Calculated properties

Within r²SCAN ΔSCF on r²SCAN+rVV10 geometries, a Fe atom (in C8H17FeN2; bonded to 2 N, and to 2 O of the surface) of the adsorbed product of the step O-H* + Fe(iPr-amd)2 → O-Fe(iPr-amd)* + HiPr-amd (iPr-amd = N,N'-diisopropylacetamidinato) on low-cristobalite SiO₂ (101) facet terminated by single silanols at 4.9/nm² (coverage 0.61 per nm²) (remark: its lab check passed, but had no case like this; its calibration, in a metal, may not carry over; the product may have lower forms; less sure, as electrons probably drifted into a level that the hole pulls down; about the mean of a spin-split line; functionals disagree widely; less sure for a transition metal in a compound) is found to have a Fe 2p3/2 binding energy (referenced to the vacuum level of the adsorbate-free surface, calibrated to one measured line) of 714.50 eV.